DFT results

Compound	Case	Method	Remark	Segregation energy from a substitutional site in bulk NiSi2 (negative if bound) [eV]
Al-for-Ni substitution at the Σ5 (210)[001] STGB of fluorite NiSi2	solute replacing Ni at 1.9 Å from the GB plane, coverage of 1 atom per 1.30 nm²	r²SCAN	not checked against measurements	-0.08